DFT results

| Compound | Symmetry | Method | ΔE$_f$ [eV atom⁻¹] |
|---|---|---|---|
| AlLiS$_4$ | P2$_1$/c | r2SCAN meta-GGA | -0.87 |
| AsGa$_3$O$_{14}$Si$_2$Sr$_3$ | P321 | DFT (PBEsol) | -2.51 |
| F$_3$H$_2$O | C2 | r2SCAN+rVV10 | -1.15 |
| ordered Cs$_{0.5}$Li$_{0.5}$Br$_{0.5}$Cl$_{0.5}$ | P4/nmm | r2SCAN+rVV10 | -2.05 |